GGA-PBEsol run on Ca₂CoNi₃As₄ [P-4m2, tetragonal], neutral point defect Niᵢ, supercell of 30 atoms finished: maximum host-atom displacement Δr_max = 0.360 angstrom
r²SCAN run on Li₂ReO₃ [R-3c, rhombohedral], neutral point defect Liᵢ, supercell of 48 atoms (remark: doubtful) finished: maximum host-atom displacement Δr_max = 0.502 angstrom
r²SCAN run on Ge₃Si₂ [I4₁/amd, tetragonal], neutral point defect Hᵢ, supercell of 30 atoms finished: maximum host-atom displacement Δr_max = 0.444 angstrom
r²SCAN run on K₃ZrNb₂O₉ [P-3m1, trigonal], neutral point defect Nᵢ, supercell of 30 atoms finished: maximum host-atom displacement Δr_max = 0.404 angstrom